Simulation summary

We ran rev-vdW-DF2//r2SCAN+rVV10 on initially pristine α-Al₂O₃(0001) with HBr adsorbed at 7.3 nm⁻² (1.37 nm² supercell) (remark: a rebuilt layer, which a real surface needn't reach) and found that its change in vacuum level on surface modification, aligned to the potential in the slab interior is 2.15 eV.